DFT results

Within r2SCAN+rVV10, NiCu3O6 (space group Cmmm) is found to have a density of states within about 0.4 eV of the Fermi level of 0.306 states/eV per atom, a spin polarisation near the Fermi level of -11.02 % and a largest spin moment on one atom of 0.950 μB. Nitrogen substituting for oxygen (N(O)) (next to 2 Ir and 1 W) in IrWO5 (space group No. 38) (substituted fraction x = 1/20) was studied in HSEsol, where its density of states within about 0.4 eV of the Fermi level equals 0.179 states/eV per atom. Palladium substituting for rhodium (Pd(Rh)) (4-fold site) in YRh6Si4 (space group No. 187) (substituted fraction x = 1/18) was studied in HISS, where its density of states within about 0.4 eV of the Fermi level equals 0.239 states/eV per atom. A neutral lead-on-zirconium antisite (Pb(Zr)) (17-fold site) in Zr5Pb3O (space group No. 193) (36 atoms per supercell) was studied in HSE06, where its density of states within about 0.4 eV of the Fermi level equals 0.393 states/eV per atom. A neutral aluminum-on-rhodium antisite (Al(Rh)) in RhCu2Al3 (space group No. 164) (36 atoms per supercell) was studied in PBEsol, where its density of states within about 0.4 eV of the Fermi level equals 0.261 states/eV per atom. Within r2SCAN, HfTiCrIr (space group No. 139) (remark: doubtful) is found to have a density of states within about 0.4 eV of the Fermi level of 0.547 states/eV per atom, a spin polarisation near the Fermi level of -63.82 %, a shear modulus (Hill average) of 84.34 GPa, a Young's modulus (Hill average) of 217.3 GPa, a largest spin moment on one atom of 1.800 μB and an energy of mixing from Hf2CrIr and Ti2CrIr in the P4/mmm structure of 10.25 meV/atom. Within PBEsol, SrPdIn4 (space group P21/m) (remark: doubtful: it relaxed to a cell whose proportions differ from the given one's by over 8%) is found to have a density of states within about 0.4 eV of the Fermi level of 0.386 states/eV per atom. A neutral vacant gallium site (Va(Ga)) (site 2 of 3) in Ba2Pt3PdGa4 (space group No. 21) (30 atoms per supercell) was studied in WC, where its density of states within about 0.4 eV of the Fermi level equals 0.503 states/eV per atom. Y7Pd2Se2 (space group Imm2) was studied in HSE06, where its density of states within about 0.4 eV of the Fermi level equals 0.652 states/eV per atom. Lutetium substituting for gold (Lu(Au)) in A15 V3Au (12.5% Lu-doped) was studied in HSE06, where its density of states within about 0.4 eV of the Fermi level equals 0.755 states/eV per atom. Iron substituting for copper (Fe(Cu)) in Cu2Al3 (space group No. 164) (substituted fraction x = 1/12) was studied in OFR2, where its density of states within about 0.4 eV of the Fermi level equals 0.265 states/eV per atom. Co2Ga2Sn (space group No. 164) was studied in mBEEF, where its density of states within about 0.4 eV of the Fermi level equals 0.715 states/eV per atom. Y3Ir (space group No. 62) was studied in optPBE-vdW, where its density of states within about 0.4 eV of the Fermi level equals 1.039 states/eV per atom. Within HSE06, Sc7Hf2 (space group No. 162) is found to have a density of states within about 0.4 eV of the Fermi level of 1.121 states/eV per atom, a shear modulus (Hill average) of 26.94 GPa, a Young's modulus (Hill average) of 70.84 GPa, an elastic constant C11 of 120.0 GPa, an elastic constant C12 of 46.42 GPa and an elastic constant C13 of 22.03 GPa. Sn substituting for Mg (next to 4 In and 8 Mg) in Mg6InAl (space group P4/mmm) (1 in 24) was studied in PBEsol, where its density of states within about 0.4 eV of the Fermi level equals 0.419 states/eV per atom. Within optB88-vdW, Sc10Sb3Te3 (space group P-62m) is found to have a density of states within about 0.4 eV of the Fermi level of 0.852 states/eV per atom.